Calculated properties

When oxygen-vacancy-assisted migration of oxygen-site fluorine in rutile SnO2 (P42/mnm, no. 136) (path: the lowest for long-range travel, charge +3) is calculated with r2SCAN (remark: the pair may not be bound; not checked against measurements), the migration barrier is 1.50 eV.

We ran PBEsol ΔSCF on r2SCAN+rVV10 geometries on a surface Al atom (bonded to H and 3 O; 0.6 Å above the adsorbate-free surface's top heavy atom) beside reacted trisilylamine (split into H8NSi3 (on Al and O) and H (on Al)) on bare (0001) surface of α-Al2O3 (coverage = 0.73/nm2) (remark: its lab check passed, but had no case like this; other products may be lower) and found that its core-level Al 2p3/2 binding-energy shift (relative to the substrate's own line) is -0.92 eV.

When the gas-phase dissociative ionization e⁻ + Se(iPr)Cl → SeCl + iPr⁺ + 2 e⁻ is calculated with PBE0-D3(BJ)//ωB97X-D3(BJ) (remark: not checked against measurements), the thermochemical threshold energy at 0 K is 9.84 eV.

When anatase TiO2 co-doped with 1 Sc and 1 Ta on Ti sites per 16 formula units (zero-stress geometry, most favorable configuration found, SG Pmm2) is calculated with PBEsol (remark: not checked against measurements), the lowest zone-center optical phonon (48-atom cell, no LO-TO splitting) is 52 cm-1 and the highest zone-center optical phonon (48-atom cell, no LO-TO splitting) is 870 cm-1.

We ran rev-vdW-DF2 on NH2NH* → NHNH* + H* on Ni(111) and found that its N-H distance in the transition state (breaking bond) is 1.49 Å, its magnitude of the transition state's imaginary frequency (rigid slab) is 1224 cm-1, its net Bader charge on the adsorbate in the transition state is -0.40 e and its zero-point correction to the forward barrier is -0.28 eV.

We ran ωB97X-D3(BJ) on gaseous IrF(CO)2⁻ (doublet, anion of: dicarbonylfluoroiridium) and found that its Hirshfeld charge on the Ir atom is -0.09 e, its Hirshfeld charge on the F atom is -0.41 e, its least positive Hirshfeld charge on one carbonyl ligand is -0.27 e, its most positive Hirshfeld charge on one carbonyl ligand is -0.23 e, its Hirshfeld spin population on the Ir atom is 0.56 and its Hirshfeld spin population on the F atom is 0.06.

We ran HSE06//r2SCAN+rVV10 on the removal of one surface atom as ZnBr2(g) on hydroxylated wurtzite ZnO(0001), with 5.6 bridging OH per nm², after replacing 1.8 OH per nm² by Br (1.08 nm² cell) (remark: not checked against measurements; a rebuilt layer, which a real surface needn't reach; an upper bound; the polar slab has an unscreened field) and found that its removal energy (at the easiest site found, with any ligands taken from the surface) is 4.12 eV.

When the first transition state in the aqueous cleavage of the Si-F bond of Si(OH)3-F by water (3 further explicit waters, in pure water, associative path; at this point: Si-O forms and 2 H transfers) is calculated with B3LYP-D4/C-PCM, the Si-F distance (bond to the leaving group) is 1.720 Å, the magnitude of the imaginary frequency is 428 cm-1, the Si-O distance (forming bond) is 1.784 Å and the angle between the forming bond and the bond to the leaving group is 178 degrees.

When the surface step MoBr* + H* → Mo* + HBr* over Si-terminated Mo3Si(110) is calculated with rev-vdW-DF2 (remark: this method missed its lab check; only an estimate, as no saddle converged), the activation barrier from the separately adsorbed reactants is 1.90 eV.

We ran harmonic transition-state theory on optB88-vdW//rev-vdW-DF2 on the reaction Ru(chd)(CO)3* → Ru(cyclo[CH2CHCHCHCHCH])(CO)3* + H* on Ru(0001) precovered with 10.1 H per nm² (1.59 nm² cell, chd: 1,3-cyclohexadiene) (remark: the same calculation in rev-vdW-DF2 missed its lab check on clean surfaces' barriers; the search may have missed a lower arrangement of the layer; may be too fast, as any rise to the separated fragments isn't counted) and found that its log10 of the forward rate constant in s⁻¹ (200 °C) is 6.2, its log10 of the forward rate constant in s⁻¹ (300 °C) is 7.7, its log10 of the forward rate constant in s⁻¹ (400 °C) is 8.7 and its log10 of the reaction probability per collision from the gas (300 °C, if the layer doesn't block it) is 0.0.

We ran LAK + Boltzmann transport with a constant mean free path on parkerite-type Ni3Bi2S2 (r2SCAN-optimized geometry, lattice parameters a > b > c) (remark: not checked against measurements) and found that its transverse orbital magnetoresistance Δρ/ρ (averaged over three axes, with field times mean free path at 100 T nm) is 1.3 %, its transverse orbital magnetoresistance Δρ/ρ (averaged over three axes, with field times mean free path at 1000 T nm) is 40 %, its longitudinal orbital magnetoresistance Δρ/ρ (averaged over three axes, with field times mean free path at 100 T nm) is 0.70 % and its longitudinal orbital magnetoresistance Δρ/ρ (averaged over three axes, with field times mean free path at 1000 T nm) is 17 %.

We ran PBE0-D3(BJ) on gaseous Zn(NMe2)(OH) and found that its Zn-N distance (centre to ligand) is 1.787 Å, its Zn-O distance (centre to ligand) is 1.759 Å, its intrinsic atomic orbital charge on the central Zn is 1.38 e and its Bader charge on the central Zn is 1.14 e.

We ran PBE0-D3(BJ)/SMD//B3LYP-D4 on Si–N bond cleavage by aqueous HF2⁻ in the silicon nitride cluster model Si(NH2)2F-NH2 (associative pathway, 3 additional explicit waters, etchant concentration 1 mol/L) (remark: this method missed its lab check) and found that its Gibbs energy of the reactant complex relative to the separated reactants (25 °C) is 28.0 kJ/mol, its Gibbs energy of the first transition state relative to the separated reactants (Si-F forms, 25 °C) is 41.8 kJ/mol, its Gibbs energy of the first intermediate relative to the separated reactants (adduct, 25 °C) is -28.9 kJ/mol, its Gibbs energy of the second intermediate relative to the separated reactants (adduct, 25 °C) is -29.6 kJ/mol, its Gibbs energy of the second transition state relative to the separated reactants (Si-N breaks, 25 °C) is -4.8 kJ/mol and its Gibbs energy of the product complex relative to the separated reactants (25 °C) is -63.6 kJ/mol.

When the reaction Mo((CH3)3CNH2)((CH3)3CN)(NH2)* → Mo((CH3)3CN)(NH2)* + (CH3)3CNH2* on Mo/N-terminated β-Mo2N(001) is calculated with optB88-vdW//rev-vdW-DF2 (remark: the same calculation in rev-vdW-DF2 missed its lab check; the saddle is mainly another motion than the bond's breaking), the activation barrier from the adsorbed reactant is 0.54 eV.

We ran PBE0-D3(BJ)//ωB97X-D3(BJ) on the gas-phase electron-impact dissociative ionization e + CF2BrCF2Br → CF2Br⁺ + CF2Br + 2e (parent molecule: 1,2-dibromotetrafluoroethane) and found that its thermochemical threshold energy at 0 K is 11.89 eV.

We ran r2SCAN+rVV10//rev-vdW-DF2 on the reaction Cu(acac)2* → Cu(acac)* + acac* on Al-terminated θ-CuAl2(001) (acac: acetylacetonate) (remark: this method puts whole depositions too far uphill; a bond is so stretched that an adsorbate may be little more than its pieces; the surface itself rearranges) and found that its reaction energy (each species adsorbed separately) is -1.64 eV.

When single missing O atom in a stack of amorphous Al2O3 between two W(110) electrodes (3.7 angstrom from the electrode's outer atomic plane at interface no. 1, inside non-crystalline Al2O3, bonding partners 3 Al, 8.8×10¹³ per square centimetre) is calculated with LAK (remark: one site in one model; not checked against measurements), the formation energy at the electrode's Fermi level (against O2 molecules) is 6.56 eV and the scavenging energy to move this site's O into the electrode (negative if favourable) (between the electrode's inner atoms) is 7.29 eV.

When cyclo[CH2CH2CH2CH2CH2CH]* + * → cyclo[CH2CH2CH2CH2CHCH]* + H* on TiN(100) (N/Ti-terminated) is calculated with r2SCAN+rVV10//rev-vdW-DF2 (remark: the same calculation in rev-vdW-DF2 missed its lab check), the activation barrier from the adsorbed reactant is 1.25 eV.

We ran r2SCAN on an O atom (bonded to 3 In and 1 Zn; 3.33 Å from the defect) at an O vacancy holding one H (charge +1; as H on metal; the missing O was bonded to 2 In and 2 Zn; nearest metals Zn at 1.7 Å, In at 2.5 Å, In at 2.7 Å, Zn at 2.8 Å and Ga at 3.1 Å) in amorphous indium gallium zinc oxide with an atomic ratio of In:Ga:Zn = 5:1:3 (remark: not checked against measurements; a learned potential made the glass; includes a lasting rearrangement of the glass; without the cell's charged background, about 0.2 eV higher per unit of positive charge; with the core hole its sign may differ) and found that its initial-state O 1s binding-energy shift (relative to its element's mean in the defect-free film) is 0.36 eV and its initial-state O 1s binding-energy shift (relative to the same atom without the defect) is -0.06 eV.

We ran r2SCAN+rVV10 on one Rh atom on free-standing graphene with a six-atom hole (one ring) whose 6 rim atoms are replaced by O (where it lands) (remark: this method missed its lab check) and found that its distance from the sheet's mid-plane is 2.00 Å.

When the reaction O-H* + Ru(dmpd)2 → O-Ru(dmpd)* + Hdmpd (Ru(dmpd)2 = bis(2,4-dimethylpentadienyl)ruthenium) at a full inhibitor layer of bis(dimethylamino)dimethylsilane (bound by SiMe2(NMe2)2 + H* → SiC4H12N* + C2H7N; 2.1 per nm²), less one molecule per cell, on amorphous SiO2 surface bearing 4.1 OH groups per nm² (1.45 nm² periodic slab, gas held at 10 Pa) is calculated with transition-state theory on ωB97M-V//r2SCAN+rVV10 (remark: not checked against measurements; one patch of a glass that a learned potential made; the reference layer relaxed to a lower form; the slab has a lower form; with estimated vibrations), the Arrhenius activation energy of the reaction from the adsorbed state (250 °C) is 1.31 eV, the log10 of the rate constant of the reaction from the adsorbed state in s⁻¹ (250 °C) is 1.2, the log10 of the reverse rate constant in s⁻¹ (250 °C) is 3.4, the Arrhenius activation energy of desorption of the gaseous product (250 °C) is 1.43 eV, the log10 of the rate constant of desorption of the gaseous product in s⁻¹ (250 °C) is 5.9 and the log10 of the reaction probability per collision (250 °C) is -10.4.

We ran ωB97M-V/SMD//B3LYP-D4 on NH3-induced splitting of Si(OSiH3)(OH)2-OSiH3 (SiO2 model cluster) at its Si–O bond under aqueous conditions (3 additional explicit H₂O, etchant at 1 mol L⁻¹, alternative pathway (associative) rather than the lowest found) (remark: this method missed its lab check) and found that its Gibbs energy barrier at 25 °C (largest rise from the reactants or any minimum reached first) is 124.6 kJ/mol.

We ran rev-vdW-DF2//r2SCAN+rVV10 on SiF4 adsorbed on bare Ge(100), with buckled dimers (p(2×2)) (coverage 0.78 per nm², intact) (remark: the same calculation in r2SCAN+rVV10 missed its lab check) and found that its adsorption energy (negative if bound) is -0.24 eV.

We ran r2SCAN+rVV10 on the reaction O-H* + Ta(NMe2)5 → O-Ta(NMe2)4* + HNMe2 (first ligand exchange) on amorphous HfO2 with 6.7 OH groups per square nanometer (surface cell area 1.19 nm²) (remark: one patch of a glass that a learned potential made) and found that its zero-point correction to the transition-state energy (relative to the separated reactants) is -0.05 eV and its zero-point correction to the reaction energy (from the separated reactants to the separated products) is 0.00 eV.